Calculated properties

Mn6ZnGaN2 (space group Fm-3m, No. 225) by DFT-LDA -> theoretical density 8.148 g/cm^3, nearest-neighbor distance averaged over all atoms 1.997 Å, unit-cell parameter a 7.378 Å, mean nearest-neighbour (NN) distance of gallium for a coordination number of 12 2.609 Å, mean nearest-neighbour (NN) distance of zinc for a coordination number of 12 2.609 Å
In3Al3Sb2PAs3 (space group P31m, No. 157) by GGA-PBE -> theoretical density 4.575 g/cm^3, nearest-neighbor distance averaged over all atoms 2.540 Å, unit-cell parameter a 7.419 Å, lattice parameter c 7.041 Å, mean nearest-neighbour (NN) distance of phosphorus for a coordination number of 4 2.466 Å, mean nearest-neighbour (NN) distance of antimony for a coordination number of 4 2.745 Å
Sn2Ge2Hf3SiO16 (space group Pmm2, No. 25) by GGA-PBEsol -> theoretical density 7.495 g/cm^3, nearest-neighbor distance averaged over all atoms 1.920 Å, unit-cell parameter a 6.549 Å, unit-cell parameter b 6.593 Å, lattice parameter c 6.168 Å, mean nearest-neighbour (NN) distance of silicon for a coordination number of 6 1.863 Å
Mg2AlIn3S8 (space group R-3m) by GGA-PBE -> theoretical density 3.635 g/cm^3, nearest-neighbor distance averaged over all atoms 2.501 Å, unit-cell parameter a 7.610 Å, lattice parameter c 18.48 Å, mean nearest-neighbour (NN) distance of indium for a coordination number of 6 2.634 Å, mean nearest-neighbour (NN) distance of aluminum for a coordination number of 6 2.485 Å